We ran r²SCAN on Si on Ga's site next to a vacancy of Ga in wurtzite GaN (P63mc) (charge -1, C1 symmetry, local vibrational mode: the highest of 6 found about its light atoms, mainly a stretch of N-Si) (remark: the defect has a further local mode, which wasn't calculated) and found that its fractional contribution to the kinetic energy of the mode from one nitrogen atom located 1.69 Å from the defect silicon is 0.72, its proportion of the vibrational mode's kinetic energy localised on the silicon of the defect is 0.24 and its angle between the c axis and the displacement of the defect Si atom is 68 deg.